Computed values

r2SCAN run on Cr₃GaGeV₃ [No. 206] finished: D_calc = 7.00 g/cc, formation energy with respect to competing phases = 63 meV/atom, cohesive energy = 4.07 eV per atom, density of states at the Fermi level = 0.36 per eV per atom